Hf5SSe8Te (Cm), sheet, 2 layers
functional: r2SCAN+D3(BJ)
CBM depth below vacuum: 4.94 eV